[r2SCAN with HSE06 band edges] gallium aluminum nitride (GaAl7N8) in Cm, Fe_Al center, ordered alloy, Wyckoff position 2a, neighbors: 4 N, mean distance 1.90 Å, optimal growth conditions for incorporation on this site, element-referenced chemical potentials Fe: -0.09 eV, Al: -2.23 eV (remark: the defect may not keep this charge in a larger cell; an unsure finite-size correction; not checked against measurements): formation energy with Fermi level at valence band top (charge +3) = 0.47 eV
[r2SCAN+rVV10] Pca2₁ Hf0.5Zr0.5O2 with 6.25% Ce on the cation sites, (111) film, +1% biaxial strain, one Hf15Zr15Ce2O64 SQS: mean Bader charge of Ce = 2.41 e, mean Bader charge of Hf = 2.73 e, mean Bader charge of Zr = 2.69 e, mean Bader charge of O = -1.35 e
[rev-vdW-DF2] OC(O)CC(O)CF2O adsorbed on Cu(111): shortest bond from adsorbate O to surface Cu = 1.99 Å, shortest bond from adsorbate C to surface Cu = 1.98 Å, longest O-C bond length within the adsorbate = 1.38 Å, longest C-C bond length within the adsorbate = 1.56 Å, C-F bond length within the adsorbate = 1.37 Å
[HSE06] wurtzite-structure Zn0.67Mg0.33O with 8.33% cation-site occupancy by indium and 4.17% charge-compensating metal-site vacancies, fully relaxed, single Zn26Mg16In4O48 SQS (remark: not checked against measurements): electromechanical coupling kt² = 32.9 %
[rev-vdW-DF2//r2SCAN+rVV10] GaMe3 adsorbed on amorphous HfO2 with 6.7 OH per nm², non-dissociative adsorption, θ = 0.84 nm⁻² (remark: not checked against measurements; one small patch, and a learned potential made the glass): adsorption energy (negative if bound) = -0.88 eV
[HSE06 ΔSCF on r2SCAN geometries] InGaZnO4 quenched into the amorphous state at 3 K ps⁻¹, O atom (neighbours Zn at 1.84 Å (which has 4 O), Ga at 1.88 Å (5 O), In at 2.14 Å (6 O); 2.32 Å from the defect) at an O vacancy (charge 0; the missing O was bonded to 1 In, 1 Ga and 2 Zn; nearest metals Ga at 1.6 Å, Zn at 1.9 Å, Zn at 2.5 Å, In at 2.5 Å and Ga at 3.5 Å) (remark: not checked against measurements; a learned potential made the glass): core-level O 1s binding-energy shift (relative to its element's mean in the defect-free film) = -0.77 eV
[PBEsol on rescaled r2SCAN geometries] NiSi in Pnma, free-standing 0.67 nm thick (010) film, 4 atomic layers, with 3.5 H atoms/nm² adsorbed in an ordered layer on the top face: density of states at the Fermi level (per atom of the conductor) = 0.338 states/(eV atom)
[scalar-relativistic r2SCAN] an isolated pair of neutral Ga and Tl atoms, lowest electronic state found, positive if the Tl end is positive: dipole moment (0.8 Å apart) = -1.33 D, dipole moment (0.9 Å apart) = -0.22 D, dipole moment (1 Å apart) = -0.72 D, dipole moment (1.1 Å apart) = -0.46 D, dipole moment (1.2 Å apart) = -0.01 D, dipole moment (1.3 Å apart) = 0.22 D